First-principles data

CaCdZnS₃ in #156, -2% biaxial strain parallel to (0001) by vdW-DF-C09 => strain energy 5.103 meV/atom, average in-plane stress (tensile positive) -1.718 GPa
KCdSb in P4/nmm, +1.5% uniaxial strain along [110], other dimensions held by PBEsol => strain energy 0.935 meV/atom, uniaxial tensile stress (negative in compression) 0.637 GPa
SnGeS₂Se₂ in #6, +2.4% [001] uniaxial strain, lateral dimensions fixed by LDA => strain energy 5.125 meV/atom, uniaxial tensile stress (negative in compression) 3.088 GPa
Mg₂SnSiN₄ in #82, -0.75% biaxial strain parallel to (100) by PET-OMat-S (machine-learned potential) => strain energy 1.025 meV/atom, average in-plane stress (tensile positive) -1.701 GPa
GaAlAs₂ in #8, +1.6% strain applied along the [100] axis by MACE-MPA-0+D3(BJ) (machine-learned potential) => strain energy 2.108 meV/atom, uniaxial tensile stress (negative in compression) 1.851 GPa
Cd₃Br₄Cl₂ in #2, -2.4% biaxial strain parallel to (100) by r2SCAN+D3(BJ) => strain energy 7.406 meV/atom, average in-plane stress (tensile positive) -1.677 GPa
MgCdS₂ in #156, +4.5% strain applied along the [112̄0] axis by PET-OMat-S (machine-learned potential) => strain energy 7.520 meV/atom, uniaxial tensile stress (negative in compression) 2.157 GPa
Ge4S2SeTe in Cm, +3% uniaxial strain along [001], other dimensions held by PET-OMAD-S (machine-learned potential) => strain energy 4.977 meV/atom, uniaxial tensile stress (negative in compression) 2.346 GPa
Fe₂CoNi₃B₆ in #38, -1.5% biaxial strain parallel to (010) by SevenNet-l3i5 (machine-learned potential) => strain energy 4.060 meV/atom, average in-plane stress (tensile positive) -5.533 GPa
Hf₂ZrS₆ in #148, -1% biaxial strain parallel to (0001) by SevenNet-0+D3(BJ) (machine-learned potential) => strain energy 2.116 meV/atom, average in-plane stress (tensile positive) -1.585 GPa
rutile germanium dioxide, [110]–[001] shear strain: +2.25% by PET-OMat-S (machine-learned potential) => strain energy 2.072 meV/atom, shear stress σs 2.984 GPa
TiNbO4 in Pmn21, -1.2% biaxial strain in the (100) plane by SevenNet-l3i5 (machine-learned potential) => strain energy 3.202 meV/atom, average in-plane stress (tensile positive) -3.704 GPa
Ta3Al5 in Pmmm, +1.8% shear strain between [010] and [100] by PET-OMAD-S (machine-learned potential) => strain energy 1.830 meV/atom, shear stress σs 2.033 GPa
Sn₂GeSi in #115, (001) plane strained biaxially by +1%, remaining dimensions unchanged by PBE+D3 => strain energy 1.975 meV/atom, average in-plane stress (tensile positive) 1.117 GPa
HfZrTi₂O₈ in #115, -2.4% biaxial strain parallel to (110) by PBEsol => strain energy 9.395 meV/atom, average in-plane stress (tensile positive) -4.795 GPa
zincblende zinc sulfide in #216, [001]–[110] shear strain: +0.75% by Stillinger-Weber (force field) => strain energy 0.083 meV/atom, shear stress σs 0.218 GPa
Y₂GeSiO₇ in #6, +2% biaxial strain parallel to (001) by MACE-MPA-0 (machine-learned potential) => strain energy 6.502 meV/atom, average in-plane stress (tensile positive) 3.653 GPa
MoReS₄, isolated sheet, strained +2% along both in-plane axes by PET-OMAD-S (machine-learned potential) => strain energy 8.444 meV/atom, average in-plane stress (tensile positive) 2.366 N/m
TaNbCN in #156, (101̄0) plane strained biaxially by -3.6%, remaining dimensions unchanged by PET-MAD-S 1.6 (machine-learned potential) => strain energy 59.01 meV/atom, average in-plane stress (tensile positive) -20.80 GPa
cadmium iodide, isolated sheet, strained +2% along both in-plane axes by vdW-DF2 => strain energy 4.285 meV/atom, average in-plane stress (tensile positive) 0.571 N/m
magnesium titanate in #12, +3% biaxial strain parallel to (001) by MACE-MPA-0+D3(BJ) (machine-learned potential) => strain energy 14.81 meV/atom, average in-plane stress (tensile positive) 6.827 GPa
ZrTiO4 in P21, -1.5% uniaxial strain along [010] by PET-OMat-S (machine-learned potential) => strain energy 1.889 meV/atom, uniaxial tensile stress (negative in compression) -3.677 GPa
BaSrZr₂O₆ in #44, +1.2% strain applied along the [001] axis by rigid-ion Morse (force field) => strain energy 1.467 meV/atom, uniaxial tensile stress (negative in compression) 2.704 GPa
Mo₂S₃Se in #156, +3.6% strain applied along the [112̄0] axis by PET-MAD-S 1.6+D3(BJ) (machine-learned potential) => strain energy 13.56 meV/atom, uniaxial tensile stress (negative in compression) 6.482 GPa